DFT results

With r2SCAN, we obtain for monoclinic Lu<sub>2</sub>O<sub>2</sub>(SO<sub>4</sub>) (C2/c, monoclinic) a mass per unit volume of 7.87 g cm⁻³, a ΔE vs. competing phases of -12 meV per atom and a cohesive energy of the solid of 6.07 eV per atom.

Calculations on monoclinic VNiPt<sub>7</sub>Cu (Pm, monoclinic) with r2SCAN yield a mass per unit volume of 17.70 g cm⁻³, a ΔE vs. competing phases of 82 meV per atom, a cohesive energy of the solid of 5.54 eV per atom and an electronic density of states at the Fermi level N(E<sub>F</sub>) of 0.77 per eV per atom.

Calculations on SmRu2Al2B (P4/mmm) with r2SCAN yield a mass per unit volume of 7.17 g cm⁻³, a ΔE vs. competing phases of -28 meV per atom and an electronic density of states at the Fermi level N(E<sub>F</sub>) of 0.40 per eV per atom.

With r2SCAN, we obtain for CsCl-type RhIn (Pm-3m) a mass per unit volume of 10.99 g cm⁻³, a ΔE vs. competing phases of -149 meV per atom, a cohesive energy of the solid of 4.44 eV per atom and an electronic density of states at the Fermi level N(E<sub>F</sub>) of 0.64 per eV per atom.

Calculations on cubic Tl<sub>3</sub>TaSe<sub>4</sub> (I-43m, cubic) with r2SCAN+rVV10 yield a mass per unit volume of 7.55 g cm⁻³, a ΔE vs. competing phases of -40 meV per atom and a cohesive energy of the solid of 3.95 eV per atom.

With r2SCAN+rVV10, we obtain for Cs2Na6Pd (P-3m1) a mass per unit volume of 2.01 g cm⁻³ and a cohesive energy of the solid of 1.35 eV per atom.

With PBE, we obtain for orthorhombic Ba<sub>2</sub>AgGe<sub>2</sub> (Cmcm, orthorhombic) a mass per unit volume of 5.65 g cm⁻³, a ΔE vs. competing phases of 25 meV per atom, a cohesive energy of the solid of 3.25 eV per atom and an electronic density of states at the Fermi level N(E<sub>F</sub>) of 0.44 per eV per atom.

Calculations on orthorhombic K<sub>2</sub>NaAlP<sub>2</sub> (Ibam, orthorhombic) with r2SCAN yield a mass per unit volume of 2.09 g cm⁻³, a ΔE vs. competing phases of -62 meV per atom and a cohesive energy of the solid of 2.90 eV per atom. Experiment gives K2NaAlP2 (phase not stated) a density of 2.1 g/cm³ (orthorhombic, X-ray density).